Simulation summary

Within TM, W3Si4 (space group I4/mmm) is found to have a mean atomic volume of 13.7 Å³/atom.